formula & method & VBM of Zn$_2$SnO$_4$ relative to Cu$_2$O [eV] & CBM of Zn$_2$SnO$_4$ relative to Cu$_2$O [eV] \\
\hline
Imma Zn2SnO4(010) [spinel (110)] on Pn-3m Cu2O(110) & r2SCAN+rVV10 with HSE06 band edges & -1.55 & -0.683 \\